When a Zn atom (bonded to 5 O; 3.31 Å from the defect) at an O vacancy holding one H (charge +1; as H on metal; the missing O was bonded to 2 Ga and 1 Zn; nearest metals Ga at 1.9 Å, Zn at 2.4 Å, Ga at 2.9 Å, Ga at 3.0 Å and In at 3.5 Å) in amorphous form of InGaZnO4 is calculated with DFT (r2SCAN) (remark: such values missed their lab check; a learned potential made the glass; the sign means little, as η is near 1), the ⁶⁷Zn quadrupole coupling constant (C_Q) is -9.8 MHz and the quadrupolar asymmetry parameter ηQ is 0.93.